reaction Ni(Cp)* → Ni* + (Cp)* on Al-terminated Ni2Al3(10-11) by harmonic transition-state theory on rev-vdW-DF2 (remark: this method missed its lab check on barriers; a much lower path may exist) → log10 of the forward rate constant in s⁻¹ at 200 °C -2.2, log10 of the forward rate constant in s⁻¹ at 300 °C 0.2, log10 of the forward rate constant in s⁻¹ at 400 °C 1.9, lg(k_rev/s⁻¹) at 300 °C, site-normalised, unit coverages 6.9
adsorbed Nb(CH₃)₃Cl₂ reacting with adsorbed H to give adsorbed Nb(CH₃)₃Cl plus adsorbed HCl on the Si-terminated (10-12) surface of NbSi₂ precovered with 9.8 H per nm², A = 1.53 nm² by harmonic transition-state theory on optB88-vdW//rev-vdW-DF2 (remark: the same calculation in rev-vdW-DF2 missed its lab check on clean surfaces' barriers; the layer rearranges into a higher form than its reference, and a lower one may exist; the barrier may be too low, as DFT didn't follow the whole path; DFT didn't follow the whole path; may be too fast, as any rise to the separated fragments isn't counted) → base-10 logarithm of the per-site forward rate constant in s⁻¹ at 200 °C and unit coverages -4.4, base-10 logarithm of the per-site forward rate constant in s⁻¹ at 300 °C and unit coverages -1.2, base-10 logarithm of the per-site forward rate constant in s⁻¹ at 400 °C and unit coverages 1.0
reaction Ru(CH2CHCHCH2)(PhEt)* → Ru(CH2CHCHCH2)* + PhEt* on Ru(0001) precovered with 5.0 O per nm², 1.59 nm² cell, PhEt: ethylbenzene by harmonic transition-state theory on rev-vdW-DF2 (remark: this method missed its lab check on clean surfaces' barriers; a pose with a barely broken bond is lower; an adsorbed state may be short-lived; may be too fast, as any rise to the separated fragments isn't counted) → log10 of the forward rate constant in s⁻¹ at 200 °C 11.1, log10 of the forward rate constant in s⁻¹ at 300 °C 11.4, log10 of the forward rate constant in s⁻¹ at 400 °C 11.6
reaction Al(CH3)2Cl* → Al(CH3)2* + Cl* on Al-terminated θ-CuAl2(001) precovered with 8.2 Cl per nm², A = 1.46 nm² by harmonic transition-state theory on r²SCAN+rVV10//rev-vdW-DF2 (remark: the same calculation in rev-vdW-DF2 missed its lab check on clean surfaces' barriers; the surface itself rearranges; the layer rearranges into a higher form than its reference, and a lower one may exist; only an estimate, as no saddle converged; may be too fast, as any rise to the separated fragments isn't counted) → log10 of the forward rate constant in s⁻¹ at 200 °C -5.9, log10 of the forward rate constant in s⁻¹ at 300 °C -3.1, log10 of the forward rate constant in s⁻¹ at 400 °C -1.1, log10 γ (reaction probability per gas-phase collision with the surface, no blocking by the layer, 300 °C) -16.5
SiBr₂CH₃* → CH₃* + SiBr₂* on HfSi(210) (Si-term., b < c < a) by harmonic transition-state theory on rev-vdW-DF2 (remark: this method missed its lab check on barriers) → log10 of the forward rate constant in s⁻¹ at 200 °C -1.6, log10 of the forward rate constant in s⁻¹ at 300 °C 1.0, log10 of the forward rate constant in s⁻¹ at 400 °C 2.7, lg(k_rev/s⁻¹) at 300 °C, site-normalised, unit coverages 7.7
reaction Ni(CH2CHCH2)(Cp)* → Ni(CH2CHCH2)* + (Cp)* on Si-terminated NiSi2(111) precovered with 5.2 CH2CHCH2 per nm², A = 1.15 nm² by harmonic transition-state theory on optB88-vdW//rev-vdW-DF2 (remark: the same calculation in rev-vdW-DF2 missed its lab check on clean surfaces' barriers; the surface itself rearranges; the layer rearranges into a lower form than its reference; counts from the reactant's rearranged layer; the top may be too high, as its layer is in a higher form than the reactant's; the search may have missed a lower arrangement of the layer; a lower path may have been missed; only an estimate, as no saddle converged; may be too fast, as any rise to the separated fragments isn't counted) → log10 of the forward rate constant in s⁻¹ at 200 °C -32.1, log10 of the forward rate constant in s⁻¹ at 300 °C -24.2, log10 of the forward rate constant in s⁻¹ at 400 °C -18.7
surface reaction RuCl₂(CO)₃(ads) + AlCl₂(ads) → RuCl(CO)₃(ads) + AlCl₃(ads) on Al/Ru-terminated RuAl(110) by harmonic transition-state theory on r²SCAN+rVV10//rev-vdW-DF2 (remark: the same calculation in rev-vdW-DF2 missed its lab check on barriers; the saddle has no imaginary mode on a rigid slab; the slab's lower magnetic state isn't used) → base-10 logarithm of the per-site forward rate constant in s⁻¹ at 200 °C and unit coverages 7.8, base-10 logarithm of the per-site forward rate constant in s⁻¹ at 300 °C and unit coverages 8.7, base-10 logarithm of the per-site forward rate constant in s⁻¹ at 400 °C and unit coverages 9.2, lg(k_rev/s⁻¹) at 300 °C, site-normalised, unit coverages 1.6
the reaction CH3C(O)CHC(CH2)O* → CH3C(O)CHCCH2* + O* on Si-terminated IrSi(011) (axes b < a < c) precovered with 2.5 OH per nm², 1.57 nm² cell by harmonic transition-state theory on r²SCAN+rVV10//rev-vdW-DF2 (remark: the same calculation in rev-vdW-DF2 missed its lab check on clean surfaces' barriers) → log10 of the forward rate constant in s⁻¹ at 200 °C -0.5, log10 of the forward rate constant in s⁻¹ at 300 °C 2.1, log10 of the forward rate constant in s⁻¹ at 400 °C 3.9, lg(k_rev/s⁻¹) at 300 °C, site-normalised, unit coverages 6.5
the reaction SiHCl3* → SiHCl2* + Cl* on Co/Si-terminated CoSi(100) precovered with 3.4 CO per nm², 1.17 nm² cell by harmonic transition-state theory on optB88-vdW//rev-vdW-DF2 (remark: the same calculation in rev-vdW-DF2 missed its lab check on clean surfaces' barriers; an adsorbed state may be short-lived; only an estimate, as no saddle converged) → log10 of the forward rate constant in s⁻¹ at 200 °C 9.3, log10 of the forward rate constant in s⁻¹ at 300 °C 9.9, log10 of the forward rate constant in s⁻¹ at 400 °C 10.3
the reaction cyclo[CCCCHCHCH]* → CCHCHCHCC* on Si-terminated tetragonal WSi2(112) precovered with 14.5 Si per nm², 1.24 nm² cell by harmonic transition-state theory on RPBE//rev-vdW-DF2 (remark: the surface itself rearranges; the layer rearranges into a lower form than its reference; the search may have missed a lower arrangement of the layer) → log10 of the forward rate constant in s⁻¹ at 200 °C -10.7, log10 of the forward rate constant in s⁻¹ at 300 °C -6.5, log10 of the forward rate constant in s⁻¹ at 400 °C -3.6
Al(CH₃)₂BrCl* → Al(CH₃)₂Br* + Cl* over the clean Al-terminated D023-ZrAl₃(110) surface by harmonic transition-state theory on rev-vdW-DF2 (remark: this method missed its lab check on barriers) → log10 of the forward rate constant in s⁻¹ at 200 °C 7.5, log10 of the forward rate constant in s⁻¹ at 300 °C 8.4, log10 of the forward rate constant in s⁻¹ at 400 °C 9.0, lg(k_rev/s⁻¹) at 300 °C, site-normalised, unit coverages 5.1
the reaction hfac* + H2O* → Hhfac* + OH* on Ir(100), Hhfac: hexafluoroacetylacetone (enol), hfac: hexafluoroacetylacetonate by harmonic transition-state theory on rev-vdW-DF2 (remark: this method missed its lab check on barriers; a lower minimum lies just before the saddle) → base-10 logarithm of the per-site forward rate constant in s⁻¹ at 200 °C and unit coverages 9.4, base-10 logarithm of the per-site forward rate constant in s⁻¹ at 300 °C and unit coverages 9.6, base-10 logarithm of the per-site forward rate constant in s⁻¹ at 400 °C and unit coverages 9.8